First-principles data

formula & symmetry & system & method & energy of a vacancy of O in a face [eV] \\
\hline
Co$_{2}$Mn$_{3}$O$_{8}$ & Pmn2$_{1}$ & - & r2SCAN+U & 1.96 \\
SrNi2(AsO4)2 & R-3 & element: O, u: Ni 5 & r2SCAN+U with 5 eV on Ni & 2.64 \\
h-yttrium indium oxide & - & - & DFT (r2SCAN) & 3.04 \\
HfSnO4 & P2/c & element: O, face: (1 1 -1) & DFT (r2SCAN) & 2.83 \\
Mg4VO5 & C2/m & element: O & r2SCAN+U & 6.19 \\
Zn3CoFe8O16 & P-4m2 & - & r2SCAN+U & 3.21 \\
ferberite (iron tungstate) & P2/c & element: O, face: (0 0 1) & r2SCAN+U & 4.24 \\
ZnV$_{3}$O$_{8}$ & Iba2 & - & r2SCAN+U & 3.84 \\
BaMnB$_{2}$O$_{5}$ & P2$_{1}$/c & - & r2SCAN+U & 5.86 \\
Rb$_{2}$VO$_{3}$ & Cmcm & - & r2SCAN+U & 5.25 \\
Sr$_{2}$CaWO$_{6}$ & P2$_{1}$/c & element: O, face: (1 0 -1) & DFT (r2SCAN) & 4.49 \\
CaAlB$_{3}$O$_{7}$ & Cmme & element: O, face: (2 0 1) & DFT (r2SCAN) & 5.99 \\
orthorhombic CaVO$_{3}$ & Pnma & element: O, face: (1 0 0) & r2SCAN+U & 2.43 \\
ordered Hf$_{0.875}$Ti$_{0.125}$O$_{2}$ & P-1 & - & DFT (r2SCAN) & 4.50 \\
CoO2 & C2/m & - & r2SCAN+U & 0.08 \\
MgV$_{2}$O$_{5}$ & Cmcm & element: O, face: (0 1 0) & r2SCAN+U & 3.41 \\
pyrochlore Lu$_{2}$V$_{2}$O$_{7}$ & - & - & r2SCAN+U & 2.52 \\
olivine-type LiScSiO$_{4}$ & - & - & DFT (r2SCAN) & 5.72 \\
columbite magnesium niobate & - & - & DFT (r2SCAN) & 5.38 \\
MgMn5O8 & I-4m2 & - & r2SCAN+U & 3.97 \\
rhodonite (manganese metasilicate) & - & - & r2SCAN+U & 5.28 \\
tetragonal barium molybdate & - & - & r2SCAN+U & 4.74 \\
PbAl2O4 & Ama2 & - & DFT (r2SCAN) & 4.62 \\
alpha-manganese molybdate & - & element: O, face: (0 1 0) & r2SCAN+U & 4.88 \\